{"compound": "hexagonal In2GaAlO6", "space_group": "P-6m2, #187", "system": "Al_In^{×} center, supercell size: 30 atoms, reference: pure elements", "method": "PBE+D3", "remark": "doubtful: it includes the strain energy of another functional's geometry", "formation energy [eV]": -3.1}
{"compound": "monoclinic Mg7ZnO8", "space_group": "C2/m, #12", "system": "V_O^{×} center (site 4 of 4), supercell size: 32 atoms, reference: pure elements", "method": "DFT-LDA", "remark": "doubtful: it includes the strain energy of another functional's geometry", "formation energy [eV]": 6.8}
{"compound": "orthorhombic Ta2SiGe", "space_group": "Pmm2, #25", "system": "Ta_Ge^{×} center, supercell size: 32 atoms, reference: pure elements", "method": "r²SCAN", "formation energy [eV]": 0.4}
{"compound": "L12 trinickel silicide", "system": "V_Ni^{×} center, supercell size: 32 atoms, chemical potential limit: Si-rich", "method": "TPSS", "remark": "doubtful: it includes the strain energy of another functional's geometry", "formation energy [eV]": 1.3}
{"compound": "Al4SnO8", "space_group": "C2/m", "system": "neutral O vacancy (next to 3 Al), 26-atom cell, from the pure elements", "method": "r²SCAN", "remark": "doubtful: it includes the strain energy of another functional's geometry", "formation energy [eV]": 6.9}
{"compound": "beta-trisilicon tetranitride", "system": "V_N^{×} center (site 1 of 2), supercell size: 28 atoms, chemical potential limit: Si-rich", "method": "GGA-PBE", "formation energy [eV]": 3.4}
{"compound": "trigonal Ge2SbGaTe5", "space_group": "P3m1, #156", "system": "Sb_Te^{×} center (next to 3 Ga), supercell size: 36 atoms, reference: pure elements", "method": "optB88-vdW", "remark": "doubtful: it includes the strain energy of another functional's geometry", "formation energy [eV]": 0.6}
{"compound": "trigonal YScInN3", "space_group": "P3m1, #156", "system": "V_Y^{×} center, supercell size: 24 atoms, reference: pure elements", "method": "GGA-PBEsol", "remark": "doubtful", "formation energy [eV]": 8.6}
{"compound": "trigonal MgZnSe2", "space_group": "P3m1, #156", "system": "Se_Zn^{×} center, -0.8% biaxial (0001) strain, 36-atom supercell, elemental reference states", "method": "PET-OMat-S (machine-learned potential)", "formation energy [eV]": 2.9}
{"compound": "rhombohedral Li4AgCuBi2", "space_group": "R3m, #160", "system": "V_Cu^{×} center, supercell size: 32 atoms, reference: pure elements", "method": "r²SCAN", "remark": "doubtful", "formation energy [eV]": -0.5}
{"compound": "Hf2Zr2NbN5", "space_group": "R3m", "system": "neutral N vacancy (next to 3 Nb and 3 Zr), 40-atom cell, from the pure elements", "method": "GGA-PBE", "formation energy [eV]": 2.2}
{"compound": "L10 PtFe", "space_group": "P4/mmm, #123", "system": "H_i^{×} center, supercell size: 32 atoms, chemical potential limit: Pt-rich", "method": "MACE-MPA-0 (machine-learned potential)", "remark": "not the ground state", "formation energy [eV]": 0.3}